Computed values

VCo2Ge (No. 225) by DFT (r2SCAN) -> E_f -0.24 eV per atom
Fe3CrAs3 (No. 12) by r2SCAN+rVV10 -> density 7.06 g/cm3, cohesive energy of the solid 4.07 eV per atom, total density of states (TDOS) at EF 0.422 per eV per atom
ZnTc2W3Hf2 (No. 123), compare: mixture by LDA against the same mixture relaxed again -> formation energy with respect to competing phases (LDA) 81 meV per atom
Ga3CuO5 (No. 4) by DFT (r2SCAN) -> E_f -1.78 eV per atom